{"formula": "Tl₂WO₂F₄", "sg": "C2", "xc": "r2SCAN+rVV10", "net spin moment [μB/atom]": 0.0}